| Formula | Symmetry | Case | Theory | Result |
|---|---|---|---|---|
| Cu1 In4 Mg1 | #140 | Ag incorporated on the Cu sublattice (Ag_Cu), 1 in 4 | DFT (r2SCAN) | cell length a 6.963 Å; c-axis length 11.17 Å; mean dopant-site bond length (CN = 10) 2.941 Å; per-atom volume change ΔV/V0 1.703 % |
| Mn3 Ni4 Pt1 | #65 | - | DFT (r2SCAN) | cell length a 5.385 Å; lattice constant b 10.77 Å; c-axis length 3.428 Å; mass density 9.934 g/cm³; average distance from each atom to its closest neighbor 2.547 Å; mean bond length at the Mn site for 12-fold coordination 2.603 Å |